Calculated properties

| compound | symmetry | system | functional | surface energy [J/m²] |
|---|---|---|---|---|
| CuHgZnBeAlTe5 | C2 | (130) surface | r2SCAN+rVV10 | 0.52 |